DFT results

amorphous InGaZnO4 of low density (4.75 g/cm³), O atom (bonded to 2 In and 1 Ga; 2.91 Å from the defect) at interstitial H (charge +1; as a hydroxyl; nearest metals In at 2.6 Å, In at 2.6 Å, Ga at 2.8 Å, Zn at 3.4 Å and In at 3.5 Å) by LAK on r2SCAN geometries (remark: such values missed their lab check; a learned potential made the glass) -> quadrupole coupling C_Q of ¹⁷O 4.59 MHz
a-InZnO (In:Zn = 2:1), O atom (bonded to 2 In and 2 Zn; to 2 In and 1 Zn without the defect; 2.96 Å from the defect) at an O vacancy (charge +2; the missing O was bonded to 1 In and 3 Zn; nearest metals Zn at 2.0 Å, Zn at 2.0 Å, Zn at 2.3 Å, In at 2.7 Å and In at 3.3 Å) by HSE06 on r2SCAN geometries (remark: such values missed their lab check; a learned potential made the glass) -> quadrupole coupling C_Q of ¹⁷O 2.74 MHz
a-InZnO (In:Zn = 1:2), O atom (bonded to 3 In and 1 Zn; 3.84 Å from the defect) at interstitial H (charge +1; as a hydroxyl; nearest metals Zn at 2.5 Å, In at 2.5 Å, In at 2.7 Å, In at 2.7 Å and In at 2.8 Å) by LAK on r2SCAN geometries (remark: such values missed their lab check; a learned potential made the glass) -> quadrupole coupling C_Q of ¹⁷O 1.48 MHz
a-InGaO (In:Ga = 3:1), O atom (bonded to 3 In; 3.63 Å from the defect) at an O vacancy holding one H (charge -1; as H on metal; the missing O was bonded to 3 In and 1 Ga; nearest metals In at 2.0 Å, Ga at 2.1 Å, In at 2.5 Å, In at 3.3 Å and In at 3.6 Å) by LAK on r2SCAN geometries (remark: such values missed their lab check; a learned potential made the glass; it may ionize in a larger cell; metals trap two of the electrons, and in HSE06 such forms are almost never as stable as charge +1; includes a lasting rearrangement of the glass) -> quadrupole coupling C_Q of ¹⁷O 4.61 MHz
amorphous In-Zn oxide (In:Zn = 1:3), O atom (bonded to 1 In and 3 Zn at 1.96 to 2.07 Å), defect-free, quenched sample 4 by r2SCAN with semicore states (remark: such values missed their lab check; a learned potential made the glass) -> quadrupole coupling C_Q of ¹⁷O 2.40 MHz
amorphous In-Ga-Zn oxide (In:Ga:Zn = 10:1:1), O atom (bonded to 4 In; 3.37 Å from the defect) at interstitial H (charge -1; as a hydroxyl; nearest metals In at 2.5 Å, In at 2.8 Å, In at 2.8 Å, Ga at 2.8 Å and Zn at 2.9 Å) by LAK on r2SCAN geometries (remark: such values missed their lab check; a learned potential made the glass; it may ionize in a larger cell; metals trap two of the electrons, and in HSE06 such forms are almost never as stable as charge +1; includes a lasting rearrangement of the glass) -> quadrupole coupling C_Q of ¹⁷O 2.99 MHz
non-crystalline In–Ga–Zn oxide with [In]:[Ga]:[Zn] = 1:1:2, O atom (bonded to 2 Ga and 1 Zn at 1.81 to 2.12 Å), pristine structure from quench run 4 by r2SCAN meta-GGA (remark: such values missed their lab check; a learned potential made the glass) -> quadrupole coupling C_Q of ¹⁷O -4.68 MHz, field-gradient asymmetry η 0.44
non-crystalline In–Ga–Zn oxide with [In]:[Ga]:[Zn] = 1:1:4, O atom (bonded to 1 In and 3 Zn; 2.95 Å from the defect) at an O vacancy (charge +2; the missing O was bonded to 2 In and 2 Zn; nearest metals Zn at 2.4 Å, In at 2.4 Å, In at 2.4 Å, Zn at 2.9 Å and Zn at 3.4 Å) by LAK on r2SCAN geometries (remark: such values missed their lab check; a learned potential made the glass) -> quadrupole coupling C_Q of ¹⁷O 2.19 MHz